Computed values

According to rVV10, rhombohedral GaBiSe3 (space group R3m, rhombohedral) (remark: without LO-TO splitting) has a maximum zone-center phonon frequency (no LO-TO splitting) of 195 cm⁻¹.
According to SOGGA, tetragonal PbTa2 (space group I4/mmm, tetragonal) (remark: without LO-TO splitting) has a maximum zone-center phonon frequency (no LO-TO splitting) of 165 cm⁻¹.
According to SevenNet-l3i5 (machine-learned potential), SrLaAg2Sn2 (space group P-3m1) (remark: without LO-TO splitting) has a maximum zone-center phonon frequency (no LO-TO splitting) of 139 cm⁻¹.
According to GGA-PBEsol, tetragonal potassium hexafluorotantalate(V) (space group P4_2/mcm, tetragonal) (same cell size and shape as AgTaF6) (remark: without LO-TO splitting) has a maximum zone-center phonon frequency (no LO-TO splitting) of 714 cm⁻¹.